Computed values

Pnma YScO3(100) on P2/c GdTaO4(001)
functional: r2SCAN+rVV10 with HSE06 band edges
remark: 4f levels left out
valence offset (film less substrate): 0.755 eV
conduction offset (film less substrate): 1.46 eV

AlGaN2(100) (Pmc21) [wurtzite (11-20)] covered by Nb2O5(100) (C2/c)
functional: r2SCAN+rVV10 with HSE06 band edges
valence offset (film less substrate): -1.08 eV
conduction offset (film less substrate): -1.37 eV

ZnTiO3(0001) (R-3) covered by BN(0001) (P63/mmc), fit 3
functional: r2SCAN+rVV10 with HSE06 band edges
valence offset (film less substrate): 0.356 eV
conduction offset (film less substrate): 1.11 eV

Si(111) (Fd-3m) covered by Ga2Te5(100) (I4/m)
functional: r2SCAN+rVV10 with HSE06 band edges
valence offset (film less substrate): -0.245 eV
conduction offset (film less substrate): 0.134 eV

SrTa2O6(100) (Pnma) covered by BiFeO3(11-20) (R3c)
functional: r2SCAN+rVV10 with HSE06 band edges
valence offset (film less substrate): 1.04 eV
conduction offset (film less substrate): -0.383 eV

P42/nmc ZrO2(001) on I-42d SiO2(110)
functional: r2SCAN+rVV10 with HSE06 band edges
valence offset (film less substrate): 0.821 eV
conduction offset (film less substrate): -1.31 eV

Fm-3m MgSe(100) on Fm-3m SrO(100)
functional: r2SCAN+rVV10 with HSE06 band edges
valence offset (film less substrate): 0.465 eV
conduction offset (film less substrate): -1.77 eV

Si(111) (Fd-3m) covered by Cs2TeCl6(111) (Fm-3m)
functional: r2SCAN+rVV10 with HSE06 band edges
valence offset (film less substrate): -1.94 eV
conduction offset (film less substrate): 0.138 eV

C2/c Y2SiO5(10-1) on Cmcm BaZnOS(110)
functional: r2SCAN+rVV10 with HSE06 band edges
valence offset (film less substrate): -1.57 eV
conduction offset (film less substrate): 1.62 eV

Si(110) (Fd-3m) covered by BP(110) (F-43m), fit 2
functional: r2SCAN+rVV10 with HSE06 band edges
valence offset (film less substrate): -0.586 eV
conduction offset (film less substrate): 0.249 eV

Ba2ZnSb2(010) (Ibam) covered by BiGaO3(100) (Pcca)
functional: r2SCAN+rVV10 with HSE06 band edges
valence offset (film less substrate): -2.29 eV
conduction offset (film less substrate): 0.0391 eV

GdScO3(100) (Pnma) covered by NdRhO3(100) (Pnma)
functional: r2SCAN+rVV10 with HSE06 band edges
remark: 4f levels left out
valence offset (film less substrate): 1.28 eV
conduction offset (film less substrate): -2.74 eV

InGaP2(100) (P-4m2) [zincblende (110)] covered by SrTiO3(110) (Pm-3m)
functional: r2SCAN+rVV10 with HSE06 band edges
valence offset (film less substrate): -3.09 eV
conduction offset (film less substrate): -1.53 eV

ZnSe(110) (F-43m) covered by PbSe(100) (Fm-3m)
functional: r2SCAN+rVV10 with HSE06 band edges
valence offset (film less substrate): 1.06 eV
conduction offset (film less substrate): -0.968 eV

Ibam Ba2ZnSb2(011) on P63/mmc MoS2(0001)
functional: r2SCAN+rVV10 with HSE06 band edges
valence offset (film less substrate): 1.23 eV
conduction offset (film less substrate): 0.399 eV

SrF2(111) (Fm-3m) covered by Rb2PtCl6(111) (Fm-3m)
functional: r2SCAN+rVV10 with HSE06 band edges
valence offset (film less substrate): 1.69 eV
conduction offset (film less substrate): -4.36 eV